Computed values

According to r²SCAN, Hf2ZrNi2Pd2As4 in Pm, no. 6 has a Drude plasma energy ħΩ_p of 0.96 eV, a Fermi velocity vF (rms) of 2.49 ×10⁵ m/s, a ρ0λ product of 143 ×10⁻¹⁶ Ω m², an ωp,min of 0.68 eV, a plasma frequency along the direction where it is highest of 1.12 eV and a figure of merit ρλ along the optimal transport axis of 98.7 ×10⁻¹⁶ Ω m².

According to r²SCAN, MnCoZn4 in C2/m has a Drude plasma energy ħΩ_p of 2.96 eV, a Fermi velocity vF (rms) of 3.73 ×10⁵ m/s, a ρ0λ product of 22.7 ×10⁻¹⁶ Ω m², an ωp,min of 2.36 eV, a plasma frequency along the direction where it is highest of 3.78 eV and a figure of merit ρλ along the optimal transport axis of 15.5 ×10⁻¹⁶ Ω m².

At the r²SCAN level, Zr3Cu in Cmcm, no. 63 shows a Drude plasma energy ħΩ_p of 2.59 eV, a Fermi velocity vF (rms) of 2.20 ×10⁵ m/s, a ρ0λ product of 17.3 ×10⁻¹⁶ Ω m², an ωp,min of 2.33 eV, a plasma frequency along the direction where it is highest of 3.02 eV and a figure of merit ρλ along the optimal transport axis of 13.3 ×10⁻¹⁶ Ω m².

At the r²SCAN level, Y6AlS4 in Cmcm, no. 63 shows a Drude plasma energy ħΩ_p of 2.28 eV, a Fermi velocity vF (rms) of 3.13 ×10⁵ m/s, a ρ0λ product of 32.7 ×10⁻¹⁶ Ω m², an ωp,min of 1.69 eV, a plasma frequency along the direction where it is highest of 2.62 eV and a figure of merit ρλ along the optimal transport axis of 26.2 ×10⁻¹⁶ Ω m².

According to r²SCAN, TiV4Mn in C2/m, no. 12 has a Drude plasma energy ħΩ_p of 3.14 eV, a Fermi velocity vF (rms) of 2.29 ×10⁵ m/s, a ρ0λ product of 12.9 ×10⁻¹⁶ Ω m², an ωp,min of 2.80 eV, a plasma frequency along the direction where it is highest of 3.51 eV and a figure of merit ρλ along the optimal transport axis of 11.2 ×10⁻¹⁶ Ω m².

According to r²SCAN+rVV10, BiSb7 in Pm, no. 6 has a Drude plasma energy ħΩ_p of 1.57 eV, a Fermi velocity vF (rms) of 6.64 ×10⁵ m/s, a ρ0λ product of 141 ×10⁻¹⁶ Ω m², an ωp,min of 1.55 eV, a plasma frequency along the direction where it is highest of 1.59 eV and a figure of merit ρλ along the optimal transport axis of 130 ×10⁻¹⁶ Ω m².

At the r²SCAN level, TaNiIrZn in I-4m2 shows a Drude plasma energy ħΩ_p of 1.60 eV, a Fermi velocity vF (rms) of 3.20 ×10⁵ m/s, a ρ0λ product of 78.6 ×10⁻¹⁶ Ω m², an ωp,min of 1.38 eV, a plasma frequency along the direction where it is highest of 1.70 eV and a figure of merit ρλ along the optimal transport axis of 73.4 ×10⁻¹⁶ Ω m².

At the r²SCAN level, Sr3Pt2Ga4 in C2/m, no. 12 shows a Drude plasma energy ħΩ_p of 3.53 eV, a Fermi velocity vF (rms) of 4.74 ×10⁵ m/s, a ρ0λ product of 20.6 ×10⁻¹⁶ Ω m², an ωp,min of 2.12 eV, a plasma frequency along the direction where it is highest of 4.78 eV and a figure of merit ρλ along the optimal transport axis of 11.7 ×10⁻¹⁶ Ω m².

According to r²SCAN, Cs8Au5I in I-4 has a Drude plasma energy ħΩ_p of 0.99 eV, a Fermi velocity vF (rms) of 1.48 ×10⁵ m/s, a ρ0λ product of 77.6 ×10⁻¹⁶ Ω m², an ωp,min of 0.90 eV, a plasma frequency along the direction where it is highest of 1.04 eV and a figure of merit ρλ along the optimal transport axis of 72.4 ×10⁻¹⁶ Ω m².

According to r²SCAN, La4Rh in I41/amd, no. 141 has a Drude plasma energy ħΩ_p of 2.51 eV, a Fermi velocity vF (rms) of 3.06 ×10⁵ m/s, a ρ0λ product of 25.9 ×10⁻¹⁶ Ω m², an ωp,min of 2.41 eV, a plasma frequency along the direction where it is highest of 2.69 eV and a figure of merit ρλ along the optimal transport axis of 22.3 ×10⁻¹⁶ Ω m².

According to r²SCAN+rVV10, BiSb11 in Cm, no. 8 has a Drude plasma energy ħΩ_p of 1.81 eV, a Fermi velocity vF (rms) of 7.32 ×10⁵ m/s, a ρ0λ product of 117 ×10⁻¹⁶ Ω m², an ωp,min of 1.69 eV, a plasma frequency along the direction where it is highest of 1.88 eV and a figure of merit ρλ along the optimal transport axis of 113 ×10⁻¹⁶ Ω m².

At the r²SCAN level, Y3Ni3Zn8 in Immm shows a Drude plasma energy ħΩ_p of 3.72 eV, a Fermi velocity vF (rms) of 4.35 ×10⁵ m/s, a ρ0λ product of 16.2 ×10⁻¹⁶ Ω m², an ωp,min of 2.92 eV, a plasma frequency along the direction where it is highest of 4.47 eV and a figure of merit ρλ along the optimal transport axis of 11.2 ×10⁻¹⁶ Ω m².

At the r²SCAN level, Zr4NbRh3 in P4/mmm shows a Drude plasma energy ħΩ_p of 4.19 eV, a Fermi velocity vF (rms) of 4.00 ×10⁵ m/s, a ρ0λ product of 12.0 ×10⁻¹⁶ Ω m², an ωp,min of 2.49 eV, a plasma frequency along the direction where it is highest of 4.81 eV and a figure of merit ρλ along the optimal transport axis of 9.18 ×10⁻¹⁶ Ω m².

According to r²SCAN, Sc8P3NS3 in R-3m, no. 166 has a Drude plasma energy ħΩ_p of 2.93 eV, a Fermi velocity vF (rms) of 3.26 ×10⁵ m/s, a ρ0λ product of 20.6 ×10⁻¹⁶ Ω m², an ωp,min of 2.72 eV, a plasma frequency along the direction where it is highest of 3.03 eV and a figure of merit ρλ along the optimal transport axis of 19.5 ×10⁻¹⁶ Ω m².

At the r²SCAN level, Sc5Ti3N8 in R-3m, no. 166 shows a Drude plasma energy ħΩ_p of 5.19 eV, a Fermi velocity vF (rms) of 6.56 ×10⁵ m/s, a ρ0λ product of 12.3 ×10⁻¹⁶ Ω m², an ωp,min of 5.04 eV, a plasma frequency along the direction where it is highest of 5.26 eV and a figure of merit ρλ along the optimal transport axis of 12.1 ×10⁻¹⁶ Ω m².

At the r²SCAN level, La5Tl3 in I4/mcm shows a Drude plasma energy ħΩ_p of 1.82 eV, a Fermi velocity vF (rms) of 2.43 ×10⁵ m/s, a ρ0λ product of 41.3 ×10⁻¹⁶ Ω m², an ωp,min of 1.43 eV, a plasma frequency along the direction where it is highest of 2.43 eV and a figure of merit ρλ along the optimal transport axis of 27.9 ×10⁻¹⁶ Ω m².